Calculated properties

| compound | symmetry | case | theory | remark | calculated maximum bandgap in the neighbourhood of the Fermi energy [eV] |
|---|---|---|---|---|---|
| Li2ZnGeO4 | Pc | N substituting for O (site 3 of 4), 12.5% N | HSE06@PBE | doubtful | 2.182 |